formula & method & remark & log10 of the compensating charge per cm³ \\
\hline
gallium-doped germanium grown at 900 °C with a dopant concentration of 10^20 cm⁻³ & VASP (PBEsol) & an upper limit & 12 \\